| formula | space group | case | functional | remark | result |
|---|---|---|---|---|---|
| wurtzite GaN with Zn on 8.33% of the cation sites and Si on 8.33% of the cation sites | - | (0001) film at +2% biaxial strain, one quasi-random Ga40Zn4Si4N48 cell | HSE06 on r2SCAN+rVV10 geometries | this method missed its lab check | calculated band gap (counting any defect levels) 2.81 eV |
| the gas-phase dissociative electron attachment e⁻ + SnF3 → SnF2 + F⁻ | - | - | ωB97M-V//ωB97X-D3(BJ) | not checked against measurements | thermodynamic threshold (T = 0 K) -0.77 eV |
| aqueous-phase conversion of [Ir(OH)3(H2O)3]⁺ to [Ir(OH)4(H2O)2] with release of H⁺ | - | - | r2SCAN-D4/SMD//B3LYP-D4 with no outer waters and a literature proton hydration energy | the same calculation in ωB97M-V/SMD missed its lab check; the method's mean absolute error on like measurements is 4.0 log units | dissociation constant (pKa, 25 °C) 0.3 |
| Σ3 [1-10] asymmetric tilt grain boundary with boundary planes (11 11 -4) and (1 1 16) in bcc Mo | - | - | r²SCAN | not checked against measurements | ideal work of separation referenced to relaxed pristine surfaces 5.21 J/m^2; perfect-crystal cleavage energy for the planes of the boundary 6.72 J/m^2 |
| an isolated pair of neutral Cu and Sn atoms | - | lowest electronic state found, head-on collision, by centre-of-mass energy | scalar-relativistic LDA | not checked against measurements | minimum approach distance at an energy of 1000 eV 0.624 Å; minimum approach distance at an energy of 3000 eV 0.451 Å |
| perovskite SrTiO3:Y,Ta (1 Y_Ti + 1 Ta_Ti per 8 f.u.) | - | zero-stress geometry in P1, lowest-energy atomic arrangement found, axes chosen so that apc ≤ bpc ≤ cpc | PBEsol | not checked against measurements | a 3.948 Å; unit-cell edge length b 3.950 Å; c lattice parameter 3.979 Å; V per formula unit 62.06 Å^3; avg. ∠M–X–M (X = anion linking MX₆ octahedra) 162.8 °; max(abs(α − 90°), abs(β − 90°), abs(γ − 90°)) 0.1 ° |
| amorphous HfO2 sandwiched between two Pt(111) electrodes | - | Hf atom (bonded to 6 O at 2.04 to 2.32 Å and 1 Pt at 3.44 Å; 3.3 Å into the amorphous HfO2 from the electrode's outer plane) in a stack | r2SCAN ΔSCF | atoms' shifts narrowly missed their lab check; one small model of the interface; the stack has a lower, rebuilt form; the shift's zero is unsure by a few tenths of an eV; the frozen core made Hf's shifts 21% too large in test molecules | Hf 4f peak shift toward higher binding energy from the average position in a-HfO2 at 3 to 5.5 Å from the metal surface 0.07 eV |
| aqueous-phase reaction between H2O2 and Si2H6 forming H2O and SiH2(OH)(SiH3) | - | in pure water, 1 M undissociated molecules, continuum solvation only | PBE0-D3(BJ)/SMD//B3LYP-D4 | checked against only a few measurements | ΔG of reaction (25 °C) -399.2 kJ/mol |
| N(CH3)2* → CH3NCH2* + H* on the Si-terminated (10-11) surface of hexagonal MoSi2 | - | - | harmonic transition-state theory on r2SCAN+rVV10//rev-vdW-DF2 | the same calculation in rev-vdW-DF2 missed its lab check on barriers | log10(kf/s⁻¹) at 200 °C 2.9; log10(kf/s⁻¹) at 300 °C 4.7; log10(kf/s⁻¹) at 400 °C 6.0; common logarithm of the rate constant of the back reaction in s⁻¹ per site, at 300 °C and unit coverages 2.4 |
| a 5-atom Ag cluster on bare MgO(100) | - | lowest form found, unreacted with the surface | rev-vdW-DF2 | the same calculation in r2SCAN+rVV10 missed its lab check | cluster binding energy per atom vs. separated adatoms on the surface (positive = bound) 1.01 eV; detachment energy of one atom to an isolated adatom 1.19 eV; energy per atom relative to the bulk metal 1.19 eV; average binding energy per atom of the supported cluster, free-atom reference (positive = bound) 1.58 eV; dissociation energy into adsorbed 3-atom and 2-atom clusters 1.24 eV |
| isolated Ti⁰–Ge⁰ atom pair | - | lowest state identified, negative values mean the germanium end is negative | scalar-relativistic r2SCAN | - | dipole moment μ at an interatomic distance of 0.25 Å -1.09 D; dipole moment μ at an interatomic distance of 0.3 Å -2.08 D; dipole moment μ at an interatomic distance of 0.35 Å -2.56 D; dipole moment μ at an interatomic distance of 0.4 Å -3.98 D; dipole moment μ at an interatomic distance of 0.45 Å -4.14 D; dipole moment μ at an interatomic distance of 0.5 Å -3.29 D |
| gas-phase conversion of ReF6 to Re(SiH3)F5 via silylation by SiH4 with release of HF | - | - | r2SCAN-D4//ωB97X-D3(BJ) | not checked against measurements; strong spin-orbit coupling is left out | ΔrH(298 K) 78.1 kJ/mol |
| a free-standing (111) film of 8 cation layers cut from polar orthorhombic (Pca21) Hf0.5Zr0.5O2 | - | polar axis c, Hf and Zr in alternate planes, with 1 × (F⁻ added on the positive face and O replaced by F on the negative face) per 45 Å² cell | LDA on r2SCAN+rVV10 geometries | not checked against measurements | E_surf (mean of both faces, relative to the crystal and free HF and H2O at 0 K) 1.00 J/m^2; relative energy (references: monoclinic P21/c bulk, free HF and free H2O, 0 K) 219.9 meV per cation; total energy of the corresponding bulk phase relative to the bulk m-phase (P21/c) 43.3 meV per cation; per-pair energy of placing charges on the bare film's surfaces by reaction with HF and elimination of H2O (negative means energetically favourable) -3.890 eV; vacuum level of the positively polarized surface relative to the negatively polarized surface 0.60 eV |
| the reaction SiH2N(C(CH3)(NCH3))(CH3)* → Me-amd* + SiH2* on Ni/Si-terminated NiSi(111) | - | Me-amd: N,N'-dimethylacetamidinate | rev-vdW-DF2 | this method missed its lab check | activation energy (Ea) relative to the adsorbed reactant state 0.91 eV |
| bare Cu(111) surface versus a methylated amorphous SiO2 surface used to model SiOCH, with 2.8 Si-CH3 and 1.4 OH per nm² | - | initial uptake of (2,4-dimethylpentadienyl)(ethylcyclopentadienyl)ruthenium after the inhibitor (dimethylamino)trimethylsilane (100 Pa; a layer with a one-molecule gap in each cell wherever it stays, which leaves SiOCH with none), precursor supplied at 10 Pa | transition-state theory on optB88-vdW//r2SCAN+rVV10 (no better than guessing on published processes) | r2SCAN+rVV10 missed its lab check on sticking probabilities; first steps on ideal surfaces, not a film's selectivity; one patch of a glass that a learned potential made; the slab may have a lower form; this approach missed its lab check on selectivity; uptake on Cu(111) may be too high; uptake on SiOCH may be too low | lg of the substrate-to-substrate uptake rate ratio, Cu(111) divided by SiOCH, T = 250 °C 2.1; lg of the substrate-to-substrate uptake rate ratio, Cu(111) divided by SiOCH, T = 350 °C 1.4 |
| rhombohedral antimony telluride | - | substitutional As on the Te site (As_Te), Wyckoff 6c, CN = 3 (Sb), d_avg = 3.00 Å, growth conditions minimizing the formation energy, with μ_As − μ_As(element) = 0 eV and μ_Te − μ_Te(element) = -0.2 eV | r2SCAN+rVV10 with HSE06 band edges | an unsure finite-size correction; not checked against measurements | E_form at the VBM (q = -1) 0.33 eV; formation energy ΔEf with the Fermi level at the center of the bandgap 0.11 eV |
| am-InGaZnO4 | - | H atom (of a hydroxyl; nearest O at 0.975 and 1.82 Å; its O has Ga at 1.97 Å (which has 5 O), In at 2.15 Å (6 O)) at interstitial H (charge -1; as a hydroxyl; nearest metals Zn at 2.2 Å, Zn at 2.3 Å, Ga at 2.4 Å, In at 2.7 Å and In at 3.0 Å) | HSE06 on r2SCAN geometries | such values missed their lab check, which had only other elements; a learned potential made the glass; it may ionize in a larger cell; metals trap two of the electrons, and in HSE06 such forms are almost never as stable as charge +1; includes a lasting rearrangement of the glass | NQCC C_Q for ²H 0.260 MHz; EFG asymmetry parameter η 0.06 |
| tantalum disilicide | P6222 | Zn diffusion via vacancies, substitutional on the Si site, paired with V_Si | PBEsol on r2SCAN geometries | not checked against measurements | vacancy–solute binding energy, positive for attraction -0.06 eV |
| monoclinic zirconia | P21/c | substitutional C on the O site (C_O), charge -1, spin 1/2, on the O site with 4 Zr at a mean 2.21 Å, about C1 symmetry, nucleus: Zr with 6 O at 2.10 to 2.25 Å and 1 C at 2.24 Å, 2.24 Å from the atom with the most spin | PBEsol on HSE06 geometries | this charge is never the stable one; the isotropic part lacks core polarization | ⁹¹Zr anisotropic hyperfine coupling constant b (A∥ = a + 2b) 0.40 MHz |
| added oxygen atom in amorphous Ta2N | - | one supercell, highest-energy transition state of the easiest percolating path, with Ta atoms at 1.95, 2.00 and 2.00 Å, ZPE not included | RPBE on rescaled r2SCAN geometries | not checked against measurements; the glass itself settled at a site, which makes this unsure; a most stable site has a host atom moved to another place, and a lower one may have been missed; for H in metallic glasses such barriers are mostly above the measured ones; a learned potential made the glass | diffusion energy barrier 2.03 eV |
| hydroxylated monoclinic HfO2(-111), with 2.3 terminal OH and 2.3 bridging OH per nm² | - | C atom (in C3H9Si; bonded to 3 H and Si; one of 3 alike) of the adsorbed product of the step O-H* + SiMe3(NMe2) → O-SiMe3* + HNMe2, coverage 0.76 per nm² | HSE06 ΔSCF on r2SCAN+rVV10 geometries | its lab check passed, but had no case like this; the product may have lower forms | C 1s XPS peak position on a binding-energy scale zeroed at the adsorbate-free surface's vacuum level and calibrated with one measured line 289.34 eV |
| beta′-AgZn | Pm-3m | at the r2SCAN equilibrium geometry | r2SCAN + SOC + Boltzmann transport with a constant mean free path | not checked against measurements | transverse orbital magnetoresistance Δρ/ρ at Bλ = 100 T nm (averaged over three axes) 0.55 %; transverse orbital magnetoresistance Δρ/ρ at Bλ = 1000 T nm (averaged over three axes) 15 %; orbital magnetoresistance with field parallel to current (average of three axes, B times mean free path = 100 T nm) 0.16 %; orbital magnetoresistance with field parallel to current (average of three axes, B times mean free path = 1000 T nm) 6.4 % |
| amorphous oxide with a metal composition of In:Ga:Zn = 4:2:3 | - | O atom (bonded to 2 In, 1 Ga and 1 Zn; 3.65 Å from the defect) at interstitial H (charge -1; as a hydroxyl; nearest metals Zn at 2.7 Å, Ga at 2.7 Å, Zn at 2.7 Å, In at 2.8 Å and In at 3.0 Å) | LAK on r2SCAN geometries | such values missed their lab check; a learned potential made the glass; metals trap two of the electrons, and in HSE06 such forms are almost never as stable as charge +1; includes a lasting rearrangement of the glass | C_Q(¹⁷O) -1.41 MHz |
| a-TiO2 with a surface OH coverage of 4.1 per nm² | - | reaction O-H* + HfCp2Cl2 → O-Hf(C5H5)Cl2* + CpH (with further changes of bonds; HfCp2Cl2 = dichlorobis(cyclopentadienyl)hafnium), in-plane cell area 1.46 nm² | HSE06-D3(BJ)//r2SCAN+rVV10 | r2SCAN+rVV10 missed its lab check on barriers; one patch of a glass that a learned potential made | activation barrier from the adsorbed state 0.82 eV; saddle-point energy relative to the isolated reactants -0.84 eV |
| S⁺ fragment ion production via e⁻ + SbS2 → SbS + S⁺ + 2e⁻ in the gas phase | - | - | B2GP-PLYP-D3(BJ)//ωB97X-D3(BJ) | not checked against measurements | thermodynamic threshold (T = 0 K) 12.69 eV |
| isolated Nb⁰–Ta⁰ atom pair | - | lowest-energy state found, zero impact parameter, as a function of c.m. collision energy | scalar-relativistic PBE0 | not checked against measurements | minimum approach distance at an energy of 300 eV 0.932 Å; minimum approach distance at an energy of 1000 eV 0.702 Å; minimum approach distance at an energy of 3000 eV 0.518 Å |
| atomic H adsorbed on α-cristobalite SiO2(101) with 4.9 Si-H per nm² | - | coverage 0.61 per nm², reacted: H2 (with H from the surface, unbound) | RPBE-D3//r2SCAN+rVV10 | not checked against measurements; other products may be lower | ΔE_ads, reactive, from the gas phase (exothermic < 0) -0.49 eV |
| H_i near the a-HfO2/a-In3GaZn2O8 interface | - | on the a-HfO2 side, 0.1 Å from interface 2, bonds: 1 O at charge +1, 1 Hf and 1 In at charge -1 | HSE06 | one site in one model; a metastable level; its depth differs with its charge; this method missed its lab check | Et − Ev (0/-1), a-In3GaZn2O8 1.25 eV; separation between the amorphous In3GaZn2O8 conduction-band edge and the 0/-1 trap level, EC − Et 1.02 eV; Et − Ev (0/-1), a-HfO2 1.21 eV; separation between the amorphous HfO2 conduction-band edge and the 0/-1 trap level, EC − Et 4.35 eV |
| alpha-silicon nitride | - | substitutional Re on the Si site (Re_Si), 6c site, 4-fold coordinated by nitrogen, average site–N distance 1.74 Å | HSE06 | spin-orbit coupling matters here, and is left out; less sure for a partly filled d or f shell; the host's gap may be too narrow | (3-/-) thermodynamic transition level above the valence band edge 5.30 eV; (3-/-) thermodynamic transition level below the conduction band edge 0.83 eV |
| copper | Fm-3m | substitutional Ti-S pair (both on Cu sites), 108-site supercell, pair separation 2.40 Å, lattice-site separation 2.53 Å, 4 common host neighbors | r²SCAN | - | closest S-Cu contact 2.50 Å; off-centre shift of sulfur relative to its lattice site 0.07 Å |
| h-BN-like layered hexagonal ZnO (layers held flat) | - | +1% biaxial strain relative to the wurtzite phase's (0001) plane | LDA | not checked against measurements | lattice constant a 3.219 Å; c-axis lattice constant 4.729 Å |
| nickel disilicide | - | type-B ledge (close-packed, with a triangular microfacet as its riser) on the (111)-oriented surface, fluorite structure, unreconstructed, terrace ending in a whole Si-Ni-Si layer, one layer high, from the vicinal (553) surface with terraces 14.3 Å wide, second lowest-energy edge termination in PBEsol at midway chemical potentials, whose least coordinated atom is Ni with 4 neighbours, with 1 fewer Si atom per period than the crystal and its terraces would have | r2SCAN+rVV10 on rescaled PBEsol geometries | rough, as it depends on the slab's thickness; such dipoles came out smaller than the few measured ones | step-edge dipole p_step per unit cell along the step (positive if the work function drops) -0.129 D |